DFT results

When the (011) surface of Ti3TaOs5Ge in P21/m is calculated with DFT (r2SCAN), the surface energy γ is 2.78 J/m2.
We ran r²SCAN+rVV10 on TiPbI<sub>6</sub> in P-1, no. 2 and found that its net magnetic moment μ is 0.00 μ_B/atom.
When AcY<sub>10</sub>LaN<sub>12</sub> in P4mm, no. 99 is calculated with DFT (r2SCAN), the E<sub>f</sub> is -1.83 eV/atom.
When the (100) surface of Al<sub>2</sub>Hg<sub>2</sub>Li<sub>4</sub>SiS<sub>9</sub> in C2, no. 5 is calculated with DFT (r2SCAN), the surface energy γ is 0.47 J/m2.
We ran DFT (r2SCAN) on IrScH<sub>6</sub> in R-3m, no. 166 and found that its crystal density is 6.76 g/cm^3, its energy above the convex hull of competing phases is 64 meV/atom and its cohesive energy is 3.49 eV/atom.
When Hf4Ta2C5 in C2/m is calculated with DFT (r2SCAN), the E<sub>f</sub> is -0.95 eV/atom.
When InCu<sub>6</sub>O<sub>8</sub> in Fm-3m, no. 225 is calculated with DFT (r2SCAN), the incompressibility is 150 GPa.
When Pd<sub>4</sub>SrBaSi<sub>4</sub> in P4/mmm, no. 123 is calculated with DFT (r2SCAN), the E<sub>f</sub> is -0.72 eV/atom.
When Ta<sub>3</sub>GaCd<sub>2</sub>Tl<sub>2</sub>O<sub>14</sub> in C2/m, no. 12 is calculated with r²SCAN+rVV10, the incompressibility is 178 GPa.
When BeCd<sub>2</sub>Te<sub>3</sub> in Cmc2<sub>1</sub>, no. 36 (carriers: electrons) is calculated with hybrid DFT (HSE06), the HSE06 electron effective mass along the lightest direction is 0.14 mₑ, the HSE06 electron effective mass along the heaviest direction is 0.15 mₑ, the assured m*<sub>DOS</sub>,e (HSE06) is 0.14 mₑ, the electron complexity factor (HSE06) is 0.9, the assured electron complexity factor (HSE06) is 0.9 and the minimum vertical separation between the two lowest conduction bands near the CBM (HSE06) is 0.09 eV.
We ran DFT (r2SCAN) on Hf4InBi2N2 in P63/mmc and found that its mean atomic volume is 19.5 Å³ per atom.
We ran HSE06+D3 on CuYTe<sub>2</sub> in R3m, no. 160 and found that its E<sub>f</sub> is -1.07 eV/atom.
We ran DFT (r2SCAN) on the (041) surface of tungsten silicide in C2/c, no. 15 and found that its electron work function is 4.96 eV. In the lab, WSi2 (I4/mmm) shows a work function of 4.7 eV (approximate mid-value of reported values).
When VHgAgO<sub>4</sub> in Fdd2, no. 43 (gap: HSE06, wavelength: 355, thickness: 500) is calculated with r²SCAN with independent particles and HSE06's gap, at long wavelengths, the index of refraction n(λ → ∞) at the independent-particle level is 2.22 and the static birefringence Δn (IPA) is 0.110.
We ran hybrid DFT (HSE06) on InAl4N5 in Cc and found that its net magnetic moment μ is 0.00 μ_B/atom.
When Al<sub>15</sub>Lu<sub>17</sub>O<sub>48</sub> in P-1, no. 2 is calculated with DFT (r2SCAN), the incompressibility is 215 GPa.
When Nb3Ir2B4 in Immm is calculated with DFT (r2SCAN), the crystal density is 11.46 g/cm^3, the energy above the convex hull of competing phases is 79 meV/atom, the cohesive energy is 7.16 eV/atom and the DOS at E<sub>F</sub> is 0.44 per eV per atom.
We ran r²SCAN+rVV10 on a neutral vacancy on the S sublattice (VS) in Zr<sub>4</sub>HfSc<sub>7</sub>Ba<sub>4</sub>AsS<sub>23</sub> in P1, no. 1 (sulfur chemical potential at its upper limit) and found that its ΔE<sub>f</sub> is 4.14 eV.
We ran DFT (r2SCAN) on Cr<sub>3</sub>B<sub>4</sub> in Immm, no. 71 and found that its net magnetic moment μ is 0.00 μ_B/atom.
We ran DFT (r2SCAN) on the (110) surface of chalcopyrite zinc silicon diphosphide in I-42d, no. 122 and found that its ionization potential (IP) is 5.78 eV.
When BiPd<sub>6</sub>Pa in P4/mmm, no. 123 is calculated with DFT (r2SCAN), the E<sub>f</sub> is -0.53 eV/atom.
We ran r²SCAN+rVV10 on Al17O21N3 in Cm and found that its mean atomic volume is 9.1 Å³ per atom.
We ran G0W0 with spin-orbit coupling on HfAlLaBaO<sub>6</sub> in F-43m, no. 216 and found that its calculated VBM–CBM gap is 5.46 eV.
We ran r²SCAN+rVV10 on AgBF<sub>6</sub> in P-1, no. 2 and found that its net magnetic moment μ is 0.00 μ_B/atom.
We ran r²SCAN+rVV10 (on a learned potential's structures, which DFT didn't relax again where its forces were small, with any size correction from that potential's own relaxations) on Pr<sub>2</sub>TeF<sub>4</sub> in R-3m, no. 166 (ion: F, by: vacancy, directions: 1) and found that its F vacancy migration barrier along the lowest-energy path is 0.33 eV.
We ran DFT (r2SCAN) on a neutral vacancy on the N sublattice (VN) in Nb<sub>3</sub>N<sub>5</sub> in Cmcm, no. 63 (nitrogen chemical potential at its upper limit) and found that its ΔE<sub>f</sub> is 1.74 eV.
We ran r²SCAN+rVV10 on Sc<sub>2</sub>CuCsSe<sub>4</sub> in Cmcm, no. 63 and found that its net magnetic moment μ is 0.00 μ_B/atom.
We ran DFT (PBEsol) on the (100) surface of VSeS in Imma, no. 74 and found that its surface energy γ is 0.43 J/m2.
We ran hybrid DFT (HSE06) on caesium tin iodide in P4/mbm, no. 127 and found that its calculated smallest direct band-gap energy E<sub>g</sub>,dir is 0.71 eV.
When the (101) surface of TlAuPd<sub>2</sub> in P4/mmm, no. 123 is calculated with DFT (r2SCAN), the surface energy γ is 1.08 J/m2.
We ran r²SCAN+U+rVV10 on Bi2CuO4 in P-1 and found that its crystal density is 8.93 g/cm^3 and its energy above the convex hull of competing phases is 66 meV/atom. In the lab, Bi2CuO4 (P4/ncc) shows a density of 8.56 g/cm³.
When BiY<sub>2</sub>TlO<sub>7</sub> in P-1, no. 2 is calculated with hybrid DFT (HSE06), the calculated VBM–CBM gap is 2.57 eV.